Simulation summary

amorphous In-Ga mixed oxide with a molar In-to-Ga ratio of 1:2, Ga atom (bonded to 5 O; 3.48 Å from the defect) at an O vacancy holding one H (charge +1; as H on metal; the missing O was bonded to 1 In and 2 Ga; nearest metals Ga at 1.9 Å, Ga at 2.0 Å, In at 2.3 Å, In at 3.3 Å and Ga at 3.5 Å) | HSE06 on r2SCAN geometries (remark: such values missed their lab check; a learned potential made the glass; the sign means little, as η is near 1) | C_Q (e²qQ/h) of ⁷¹Ga: -9.2 MHz
alpha-Al2O3 (R-3c), Ga on Al's site, net spin 1 μB at charge -1 and 0 μB at charge -2 | DD-r2SCAN (remark: one charge is never the lowest (negative U); such barriers missed their lab check, and real ones can be far lower) | classical electron capture barrier at charge -1 from the configuration coordinate diagram: 0.00 eV | electron capture barrier from Marcus theory (initial charge state -1): 0.00 eV